First-principles data

AlGa2InSb4 [Pmm2] by PET-MAD-S 1.6 (machine-learned potential) => θ_D^el 233.2 K
Cd2Mg2S3Se [R3m] by DFT-PBEsol => θ_D^el 243.1 K
Ir3Ru3W2 [Amm2] by DFT-PBEsol => θ_D^el 478.2 K
LiLuSTe [P3m1] by HISS => θ_D^el 211.4 K
B4P2AsSb [Pmm2] by GFN1-xTB (tight binding) => θ_D^el 687.0 K
Cd2ZnBeSe4 [P-42m] by PET-OMAD-S+D3(BJ) (machine-learned potential) => θ_D^el 238.9 K
WIrTiAl [F-43m] by DFT-PBEsol => θ_D^el 324.0 K
AgIrLa2 [P21/m] by DFT-PBEsol => θ_D^el 162.3 K